DFT results

| compound | case | method | remark | (0/-) defect level above the top of the valence band [eV] | linear pressure coefficient of ε(0/-1) − E$_{VBM}$ [meV/GPa] | pressure coefficient of the energy separation from the (0/-1) level up to the CBM [meV/GPa] |
|---|---|---|---|---|---|---|
| baddeleyite-type hafnium oxide | substitutional Si impurity at the Hf site paired with a substitutional Ta impurity at the Hf site, lowest-energy configuration for each charge state | r²SCAN | not checked against measurements | 4.09 | 37 | -32 |